First-principles data

Hafnium on the barium site (Hf_{Ba}) in tetragonal barium dioxide (1 out of 16) was studied in AM05 (remark: doubtful: it includes the strain energy of another functional's geometry), where its substitution energy E_sub equals -1.4 eV.
Lithium on the copper site (Li_{Cu}) in delafossite CuLaO₂ (R-3m) (1 out of 8) was studied in DFT (PBEsol), where its substitution energy E_sub equals -1.8 eV.
Within AM05, lead on the gallium site (Pb_{Ga}) in Al₅GaLa₂ (Amm2) (1 out of 4) (remark: doubtful: it includes the strain energy of another functional's geometry) is found to have a substitution energy E_sub of 0.7 eV.
N substituting for O in anti-CdI2-type Ti2O (P-3m1) (1 in 9) was studied in r2SCAN meta-GGA, where its substitution energy E_sub equals 1.5 eV.
Ge substituting for C (next to 4 Si) in TiSi4C5 (Imm2) (1 in 25) was studied in DFT-LDA (remark: doubtful: it includes the strain energy of another functional's geometry), where its substitution energy E_sub equals 3.0 eV.
Mn substituting for V (site 1 of 3) in BaV3O8 (P21/m) (1 in 12) was studied in DFT (PBEsol), where its substitution energy E_sub equals 3.7 eV.
Within DFT-LDA, phosphorus on the nitrogen site (P_{N}) (site 2 of 5) in aluminium nitride (R3m) (1 out of 35) (remark: doubtful: it includes the strain energy of another functional's geometry) is found to have a substitution energy E_sub of 5.1 eV.
Within vdW-DF2, indium on the silicon site (In_{Si}) (next to 4 Mo, 1 Si and 4 Ti) in Mo₃Ti₂Si₄ (P2₁/c) (1 out of 16) (remark: doubtful: it includes the strain energy of another functional's geometry) is found to have a substitution energy E_sub of 1.9 eV.
Calcium on the barium site (Ca_{Ba}) (10-fold site) in CdBa₂S₃ (Pnma) (1 out of 16) was studied in r²SCAN+D3(BJ), where its substitution energy E_sub equals 0.7 eV.
Within DFT (PBEsol), tin on the lead site (Sn_{Pb}) (8-fold site) in Pb₄Th₅ (P6₃/mcm) (1 out of 16) is found to have a substitution energy E_sub of -0.6 eV.
Aluminum on the nickel site (Al_{Ni}) in NiRhLaP₂ (Cmme) (1 out of 6) was studied in TM (remark: doubtful: it includes the strain energy of another functional's geometry), where its substitution energy E_sub equals 1.7 eV.
Iron on the selenium site (Fe_{Se}) in beta-gallium monoselenide (1 out of 16) was studied in HSE06+D3(BJ) (remark: doubtful: it includes the strain energy of another functional's geometry), where its substitution energy E_sub equals 3.6 eV.
Zirconium on the scandium site (Zr_{Sc}) in TiSc₂B₆ (P-31m) (1 out of 12) was studied in MS0 (remark: doubtful: it includes the strain energy of another functional's geometry), where its substitution energy E_sub equals -0.5 eV.
Within PBEsol+D3(BJ), silicon on the aluminum site (Si_{Al}) in AlCa₂GeP (P-1) (1 out of 6) (remark: doubtful: it includes the strain energy of another functional's geometry) is found to have a substitution energy E_sub of 0.5 eV.
Au substituting for V (12-fold site) in V5Se4 (I4/m) (1 in 15) was studied in HSE06 hybrid DFT, where its substitution energy E_sub equals 3.2 eV.
Within DFT-LDA, In substituting for Si in thortveitite (Sc2Si2O7) (C2/m) (1 in 8) (remark: doubtful: it includes the strain energy of another functional's geometry) is found to have a substitution energy E_sub of 7.2 eV.
Rhenium on the titanium site (Re_{Ti}) in Ti₂CaO₄ (Cmcm) (1 out of 12) was studied in PET-MAD-S 1.6 (machine-learned potential), where its substitution energy E_sub equals 5.5 eV.
Titanium on the germanium site (Ti_{Ge}) in GeCu₂O₄ (C2/c) (1 out of 4) was studied in HSE06 hybrid DFT, where its substitution energy E_sub equals -4.3 eV.
Within r2SCAN meta-GGA, Au substituting for Ir (14-fold site) in Zr3Ir4 (R-3) (1 in 16) is found to have a substitution energy E_sub of 0.0 eV.
Ni substituting for In in CuAu-ordered CuInS2 (P-4m2) (1 in 8) was studied in r2SCAN meta-GGA, where its substitution energy E_sub equals 1.2 eV.
Ta substituting for Te in hexagonal GaTe (P63/mmc) (1 in 16) was studied in rev-vdW-DF2 (remark: doubtful: it includes the strain energy of another functional's geometry), where its substitution energy E_sub equals 4.4 eV.
Niobium on the chromium site (Nb_{Cr}) in Ir₃Cr (Pm-3m) (1 out of 8) was studied in r²SCAN+rVV10, where its substitution energy E_sub equals -1.3 eV.
Within SevenNet-0 (machine-learned potential), selenium on the fluorine site (Se_{F}) (next to 1 Hf and 1 Li) in HfCaLi₂F₈ (I-4) (1 out of 32) is found to have a substitution energy E_sub of 6.1 eV.
Rh substituting for Ni in NiSi2 (Fm-3m) (1 in 8) was studied in r2SCAN meta-GGA, where its substitution energy E_sub equals -0.6 eV.